Simulation summary

* monoclinic AlK5O4 in No. 14, temperature: 300: r2SCAN r2SCAN-BTE phonon thermal conductivity at 300 K, maximised over all directions 1.31 W/m-K, Tr(κ_L)/3 of the isotopically pure material at 300 K (BTE, r2SCAN functional) 1.10 W/m-K, 4-phonon to total scattering rate ratio for heat-carrying modes (phonon BTE, r2SCAN, 300 K) 12.7 %, phonon mean free path at 50% cumulative lattice thermal conductivity at 300 K (BTE, r2SCAN) 13.1 nm, lattice contribution to the thermal conductivity along a at 300 K (Boltzmann transport, r2SCAN functional) 1.29 W/m-K, phonon thermal conductivity along b at 300 K from r²SCAN Boltzmann transport calculations 0.94 W/m-K
* LiLaAlSbO6 in P312, temperature: 300, grain: 20, mass of: Li, mass: 1.0: Boltzmann equation in r²SCAN, with Li's mass set to 1 Tr(κ_ph)/3 at T = 300 K from the phonon Boltzmann equation at the r2SCAN level, with one atomic species assigned a different mass 4.88 W/m-K, phonon thermal conductivity κ_ph in the highest-κ direction at 300 K, from the Boltzmann equation with r2SCAN and a modified mass for one element 5.16 W/m-K, lowest directional κ_L at 300 K (r2SCAN, phonon BTE, mass of one element altered) 4.73 W/m-K, lattice thermal conductivity anisotropy κ_max/κ_min at 300 K with one element's mass changed (BTE, r2SCAN) 1.09, orientationally averaged lattice thermal conductivity κ_l at 300 K with monoisotopic elements and mass substitution on one species (Peierls–Boltzmann equation, r2SCAN) 4.88 W/m-K, mean fractional linewidth ⟨Γ/ω⟩ at T = 300 K from the phonon BTE (r2SCAN, one element assigned a different mass) 2.05 %
* cubic Nb3OZr3 in No. 227: r2SCAN net magnetization 0.00 μB per atom
* orthorhombic CuHfS3Tl in No. 63, temperature: 900, bands: hse06, carriers: holes, doping: 19: AMSET without the carriers' screening of phonons (r²SCAN's bands fitted to HSE06's, with spin-orbit coupling) Seebeck coefficient calculated with AMSET at 900 K and a hole concentration of 10¹⁹ cm⁻³ 476 uV/K, AMSET-calculated p-type power factor maximized over carrier concentration at 900 K 7.0 μW/(cm K²), doping-optimised p-type AMSET power factor along the most favourable axis at 900 K 9.8 μW/(cm K²), AMSET peak σS² along the most favorable axis divided by σS² along the least favorable axis at equal p-type doping and 900 K 3.5, maximum p-type thermoelectric figure of merit at 900 K (assumed κ_L) 0.42
* tetragonal Hg2Se4Sn in No. 82: DD-RSH-CAM with spin-orbit coupling calculated E_g 1.06 eV
* TaNb5Sn2 in P42/mcm: r2SCAN V/N 18.6 A^3/atom
* orthorhombic copper tantalum telluride in No. 42: r²SCAN's bands fitted to HSE06's (with spin-orbit coupling) bandgap of the input band structure (HSE06 with SOC) 1.50 eV
* NiAs-type MgTe in P63/mmc: r²SCAN+rVV10 calculated density 4.85 g/cm^3, E_compound − E_competing phases 29 meV/atom, E_coh per atom 3.15 eV per atom [measured: MgTe (phase not stated): density 3.86 g/cm³ (hexagonal), cohesive energy 132 kcal/mol (four-coordinate structure)]